According to r2SCAN, monoclinic SrV₂MoO₈ [C2/m] has a shortest Mo nearest-neighbour distance of 1.973 Å and a maximum first-shell bond length around molybdenum of 1.973 Å.

At the r²SCAN+D3(BJ) level, monoclinic NbWMoSe₆ [Cm] shows a shortest Mo nearest-neighbour distance of 2.530 Å and a maximum first-shell bond length around molybdenum of 2.545 Å.